DFT results

Task: estimate the r²SCAN ΔSCF on r²SCAN+rVV10 geometries result for an N atom (bonded to H, C and N) of gaseous benzotriazole (isolated gas-phase molecule).
Answer: vacuum-referenced N 1s core-level binding energy calibrated against one experimental peak 406.92 eV, N 1s core-level shift with respect to N bound to 3 H atoms in gaseous NH3 1.40 eV, ΔBE_initial(N 1s) vs. N bonded to 3 H in NH3(g) 3.08 eV and N 1s core-level shift minus its initial-state part, relative to N bonded to 3 H in gas-phase NH3 -1.68 eV

Task: estimate the RPBE result for silver at the coincidence-lattice interface of copper (111) with the nitrogen-terminated (0001) face of WC-type TaN (1 solute per 0.66 nm², 4:3 surface unit cell match, twist angle 30°, TaN strain -0.6% and -0.6%) (remark: the same calculation in r2SCAN missed its lab check; an idealized interface, with no sites tried inside the TaN; the fracture surfaces are metastable).
Answer: ΔW_sep per solute atom (Rice-Wang), solute on the TaN fracture surface, negative for embrittlement -0.24 eV

Q: What does r²SCAN+rVV10 give for HF-adsorbed β-Si3N4(0001) (2.7 HF per nm², starting termination 6.0 F and 6.0 NH per nm²) (1.50 nm² slab cell) (remark: a rebuilt layer, which a real surface needn't reach)?
A: The mean Bader charge of added H bonded to 1 N is 0.49 e and the mean length of the H-N bonds formed by added H with N coordination number 1 is 1.028 Å.

Q: What does harmonic transition-state theory on RPBE//rev-vdW-DF2 give for the reaction SiICH3* → SiCH3* + I* on Si-terminated C54-TiSi2(111)?
A: The log10 kf(200 °C) in s⁻¹ is 9.8, the log10 kf(300 °C) in s⁻¹ is 10.3, the log10 kf(400 °C) in s⁻¹ is 10.7 and the log10 of the backward rate constant in site⁻¹ s⁻¹ at 300 °C and unit coverages is 9.6.

Task: estimate the rev-vdW-DF2 result for surface-bound Al(CH3) on the (111) facet of platinum (slab cell with a surface area of 1.29 nm²) (remark: not checked against measurements).
Answer: E_form per adsorbate (mean, 9.3 nm⁻², reference states Al(s), CH4(g), H2(g)) -1.47 eV and E_form per adsorbate (mean, 10.1 nm⁻², reference states Al(s), CH4(g), H2(g)) -1.31 eV

Task: estimate the optB88-vdW//r²SCAN+rVV10 result for the reaction O-[C3H9Si]* + AlMe3 → O-AlMe2* + [C3H9Si]Me (AlMe3 = trimethylaluminium) at a full inhibitor layer of (dimethylamino)trimethylsilane (bound by SiMe3(NMe2) + H* → SiC3H9* + C2H7N; 2.7 per nm²), less one molecule per cell, on a-Al2O3 with a surface OH coverage of 7.2 per nm² (in-plane cell area 1.11 nm²) (remark: not checked against measurements; one patch of a glass that a learned potential made; the slab has a lower form).
Answer: ΔE, separated reactants → adsorbed products -1.13 eV and reaction energy including product desorption, relative to the separated reactants -0.30 eV

Task: estimate the PBEsol ΔSCF on r²SCAN+rVV10 geometries result for a C atom (bonded to 2 O, and to 2 Mo of the surface) of intact adsorbed CO2 on adsorbate-free Mo(110) (coverage = 0.89/nm2) (remark: not checked against measurements; at best metastable, as a reacted form is lower).
Answer: C 1s binding energy shift relative to C bonded to 2 O in gas-phase CO2, with the work function of the adsorbate-free surface added -6.90 eV

Task: estimate the ωB97M-V//ωB97X-D3(BJ) result for gaseous Nb(O)H3 (name: trihydridooxoniobium).
Answer: weight of Nb-centered 4d orbitals in the relaxed anion's excess-electron orbital 84 %, weight of H-centered 1s orbitals in the relaxed anion's excess-electron orbital 7 %, added-electron orbital character not attributable to occupied free-atom shells (geometry-optimized anion) 4 % and RMS orbital radius of the additional electron in the relaxed negative ion 1.5 Å

Q: What does rev-vdW-DF2 give for W(C2H4)2(CO)4 in the solid state (molecular crystal, space group Aea2, 2 formula units per primitive cell) (remark: this method missed its lab check on differences between like compounds; probably too high, as the crystal has no thermal expansion or disorder)?
A: The ΔS_sub(298 K, 1 bar) is 197 J/(mol K).

Task: estimate the PBE0-D3(BJ)//ωB97X-D3(BJ) result for the gas-phase dissociative ionization e⁻ + NiCpH → NiH + Cp⁺ + 2 e⁻ (remark: not checked against measurements).
Answer: Eth (thermochemical, 0 K) 11.06 eV

Task: estimate the RPBE//rev-vdW-DF2 result for AlHCl2 on Co(0001) (remark: the same calculation in rev-vdW-DF2 missed its lab check; a bond is so stretched that an adsorbate may be little more than its pieces; some starts fell apart, so it may be short-lived).
Answer: E_ads (negative if bound) -0.57 eV and formation energy w.r.t. Al(s) + HCl(g) + H2(g) -2.19 eV

Q: What does rev-vdW-DF2//r²SCAN+rVV10 give for the reaction Hf(MeCp)2Me(OMe) → Hf(MeCp)2(OMe)* + Me* (Hf(MeCp)2Me(OMe) = methoxo(methyl)bis(methylcyclopentadienyl)hafnium) at a full inhibitor layer of (dimethylamino)trimethylsilane (bound by SiMe3(NMe2) → SiC5H14N* + ½ H2; 2.0 per nm²), less one molecule per cell, on bare W(110) (1.48 nm² cell) (remark: not checked against measurements; from a constrained structure, not a true saddle)?
A: The ΔETS (vs. separated reactants) is -1.31 eV, the reaction barrier from the adsorbed state is 0.30 eV and the inhibitor-induced shift in transition-state energy (inhibited minus uninhibited surface, each at its best site) is 1.23 eV.